## bismuth tantalate in Pmn21
TPSS results
remark: doubtful: it includes the strain energy of another functional's geometry
formation energy from the elements: -2.1 eV/atom

## WMoSeS2Te, 2D sheet
DFT (r2SCAN) results
remark: doubtful
ionization potential (IP): 6.1 eV